Computed values

tungstenite (WS2) (P63/mmc, No. 194), sulfur-site vacancy next to nitrogen at the sulfur position, 2H structure, cell fixed at measured values, net charge +1, local symmetry C_3v | DFT (r2SCAN) | ⟨d(N–W)⟩ over 3 W neighbors of the defect N 1.940 Å | net integrated spin magnetization 0 Bohr magnetons